Calculated properties

[r²SCAN+U] MnZrO₃ (space group R3c): bulk over shear modulus = 2.35, longitudinal sound speed = 7.23 km/s, transverse sound speed = 3.77 km/s, mean sound speed = 4.22 km/s, Debye temperature = 545 K, minimum lattice thermal conductivity = 1.5 W/(m K)
[r2SCAN meta-GGA] La₄Zr₃O₁₂ (space group P1): bulk over shear modulus = 2.07, longitudinal sound speed = 5.47 km/s, transverse sound speed = 2.97 km/s, mean sound speed = 3.31 km/s, Debye temperature = 402 K, minimum lattice thermal conductivity = 1.1 W/(m K)
[r2SCAN meta-GGA] strontium zinc oxysulfide (space group P6₃mc): bulk over shear modulus = 2.09, longitudinal sound speed = 5.14 km/s, transverse sound speed = 2.78 km/s, mean sound speed = 3.10 km/s, Debye temperature = 345 K, minimum lattice thermal conductivity = 0.83 W/(m K)
[r2SCAN meta-GGA] BaZn(CN₂)₂ (space group Pbca): bulk over shear modulus = 2.33, longitudinal sound speed = 4.44 km/s, transverse sound speed = 2.32 km/s, mean sound speed = 2.60 km/s, Debye temperature = 312 K, minimum lattice thermal conductivity = 0.82 W/(m K)